Simulation summary

Q: What does DFT-r2SCAN give for NaCoS2 in #164?
A: The convex hull distance ΔE_hull is 0.0 meV/atom, the cohesion energy is 3.77 eV per atom and the ρ_calc is 3.76 g cm⁻³.